Within r²SCAN+U, CeHfV2O6 (P1) is found to have a 3d orbital population per V atom (occupied states) of 3.3, a V 3d-band center vs. VBM (occupied states) of -2.13 eV, a 2p orbital population per O atom (occupied states) of 4.9 and an O 2p-band center vs. VBM (occupied states) of -4.93 eV.
CuScS2 (C2/m) was studied in r2SCAN, where its 3d orbital population per Cu atom (occupied states) equals 9.7, its Cu 3d-band center vs. VBM (occupied states) equals -2.18 eV, its 3d orbital population per Sc atom (occupied states) equals 1.7, its 3p orbital population per S atom (occupied states) equals 4.9 and its S 3p-band center vs. VBM (occupied states) equals -3.64 eV.
Within r²SCAN+rVV10, KNaAgCl3 (P21/m) is found to have a 3p orbital population per K atom (occupied states) of 6.0, a K 3p-band center vs. VBM (occupied states) of -11.84 eV, a 4d orbital population per Ag atom (occupied states) of 9.9, an Ag 4d-band center vs. VBM (occupied states) of -2.02 eV, a 3p orbital population per Cl atom (occupied states) of 5.7 and a Cl 3p-band center vs. VBM (occupied states) of -1.76 eV.
ScMnRh6 (P4/mmm) was studied in r2SCAN, where its 3d orbital population per Sc atom (occupied states) equals 1.8, its centre of gravity of the occupied Sc 3d states with respect to the Fermi energy equals -2.55 eV, its 3d orbital population per Mn atom (occupied states) equals 5.5, its centre of gravity of the occupied Mn 3d states with respect to the Fermi energy equals -2.81 eV, its 4d orbital population per Rh atom (occupied states) equals 8.3 and its centre of gravity of the occupied Rh 4d states with respect to the Fermi energy equals -2.65 eV.
Within r2SCAN, Sc2AuGa (P4/mmm) is found to have a 3d orbital population per Sc atom (occupied states) of 1.9, a centre of gravity of the occupied Sc 3d states with respect to the Fermi energy of -2.23 eV, a 5d orbital population per Au atom (occupied states) of 9.6, a centre of gravity of the occupied Au 5d states with respect to the Fermi energy of -5.23 eV, a 4s orbital population per Ga atom (occupied states) of 1.3 and a centre of gravity of the occupied Ga 4s states with respect to the Fermi energy of -6.60 eV.
Within r2SCAN, Y3Pd4Sn4 (Immm) is found to have a 4d orbital population per Y atom (occupied states) of 2.0, a centre of gravity of the occupied Y 4d states with respect to the Fermi energy of -2.40 eV, a 4d orbital population per Pd atom (occupied states) of 9.3, a centre of gravity of the occupied Pd 4d states with respect to the Fermi energy of -3.20 eV, a 5s orbital population per Sn atom (occupied states) of 1.3 and a centre of gravity of the occupied Sn 5s states with respect to the Fermi energy of -7.96 eV.
Within r2SCAN, Co3RuIr4 (P4/mmm) is found to have a 3d orbital population per Co atom (occupied states) of 7.6, a centre of gravity of the occupied Co 3d states with respect to the Fermi energy of -2.82 eV, a 4d orbital population per Ru atom (occupied states) of 7.1, a centre of gravity of the occupied Ru 4d states with respect to the Fermi energy of -3.44 eV, a 5d orbital population per Ir atom (occupied states) of 7.9 and a centre of gravity of the occupied Ir 5d states with respect to the Fermi energy of -3.65 eV.
Within r2SCAN, MgPd2PtO6 (Cmmm) is found to have a 4d orbital population per Pd atom (occupied states) of 8.0, a Pd 4d-band center vs. VBM (occupied states) of -4.55 eV, a 5d orbital population per Pt atom (occupied states) of 8.1, a Pt 5d-band center vs. VBM (occupied states) of -3.31 eV, a 2p orbital population per O atom (occupied states) of 4.9 and an O 2p-band center vs. VBM (occupied states) of -4.69 eV.
Within r2SCAN, Hf3Ga3Al2 (Cmcm) is found to have a 3p orbital population per Al atom (occupied states) of 2.2 and a centre of gravity of the occupied Al 3p states with respect to the Fermi energy of -3.88 eV.
Within r²SCAN+rVV10, Ga4Bi3As (P-43m) is found to have a 4s orbital population per Ga atom (occupied states) of 1.2, a centre of gravity of the occupied Ga 4s states with respect to the Fermi energy of -6.75 eV, a 4p orbital population per Ga atom (occupied states) of 1.9, a 6s orbital population per Bi atom (occupied states) of 1.5, a centre of gravity of the occupied Bi 6s states with respect to the Fermi energy of -11.24 eV and a 6p orbital population per Bi atom (occupied states) of 3.3.
ZnNiSnF6 (P312) was studied in r²SCAN+U, where its 5p orbital population per Sn atom (occupied states) equals 0.6, its Sn 5p-band center vs. VBM (occupied states) equals -4.83 eV, its 2p orbital population per F atom (occupied states) equals 5.7 and its F 2p-band center vs. VBM (occupied states) equals -4.34 eV.
FeRh6Al5 (Cmmm) was studied in r2SCAN, where its 3d orbital population per Fe atom (occupied states) equals 6.4, its centre of gravity of the occupied Fe 3d states with respect to the Fermi energy equals -4.14 eV, its 4d orbital population per Rh atom (occupied states) equals 8.5, its centre of gravity of the occupied Rh 4d states with respect to the Fermi energy equals -3.42 eV, its 3p orbital population per Al atom (occupied states) equals 2.1 and its centre of gravity of the occupied Al 3p states with respect to the Fermi energy equals -4.64 eV.